Within HSE06, intermetallic HfMnCoRh [F-43m, No. 216] is found to have a bulk modulus of 155 GPa.

Within MS1, scandium hafnium nitride (Sc3HfN4) [Cmmm, No. 65] is found to have a volume of 11.5 Å³/atom.